{"formula": "FeMnP2", "sg": "#31", "xc": "PBEsol", "average volume per atom [A^3/atom]": 11.0}
{"formula": "BaPb3", "sg": "#166", "case": "sheared by +0.75% between the [0001] and [11-20] axes", "xc": "r2SCAN", "average nearest-neighbor distance ⟨dNN⟩ [Å]": 3.377, "distance from barium to the closest atom in its first coordination shell [Å]": 3.696, "distance from Ba to its farthest first-shell neighbor [Å]": 3.773}
{"formula": "AlO6RuSb2", "sg": "#12", "case": "at 12 GPa", "xc": "MS2", "density of states within about 0.2 eV of the Fermi energy [states/eV per atom]": 0.227, "spin polarisation near the Fermi level [%]": -47.45}
{"formula": "Cl2Ni", "case": "nanosheet, under an in-plane biaxial strain of +1.2%", "xc": "r2SCAN", "maximum local spin moment [Bohr magnetons]": 1.602, "elastic strain energy [meV/atom]": 2.254, "mean in-plane 2D stress (positive = tensile) [N/m]": 0.845}
{"formula": "MgS2Sr", "sg": "#166", "case": "-1% [11-20] uniaxial strain", "xc": "PBE", "remark": "without LO-TO splitting", "ω_max(Γ) [cm^-1]": 273}
{"formula": "PbS2Zn", "sg": "#166", "xc": "MACE-MPA-0 (machine-learned potential)", "softest optical mode frequency at q = 0 (negative if unstable) [cm^-1]": -49.64}
{"formula": "Hf2O6Ti", "sg": "#164", "xc": "LDA", "hole effective mass (harmonic mean over directions) [m0]": 0.704}
{"formula": "AgAlCu2", "sg": "#216", "case": "fixed AgCu2Sn cell", "xc": "r2SCAN", "calculated energy band gap [eV]": 0.00}
{"formula": "S", "sg": "#12", "case": "at 4.5 GPa", "xc": "PBEsol", "mean Fermi velocity ⟨vF⟩ [10⁵ m/s]": 6.169}
{"formula": "AgCl6Cs2Y", "sg": "#225", "case": "biaxially strained by +2% in the (001) plane, cell otherwise fixed", "xc": "PBEsol", "average nearest-neighbor distance ⟨dNN⟩ [Å]": 2.858, "distance from chlorine to the closest atom in its first coordination shell [Å]": 2.622, "distance from Cl to its farthest first-shell neighbor [Å]": 2.763}
{"formula": "Hf2MoSi4Zr", "sg": "#47", "xc": "PBE", "density of states within about 0.2 eV of the Fermi energy [states/eV per atom]": 0.575}
{"formula": "In5N6Sc", "sg": "#157", "case": "fixed In5AlN6 cell", "xc": "SCAN", "hole effective mass (harmonic mean over directions) [m0]": 0.422}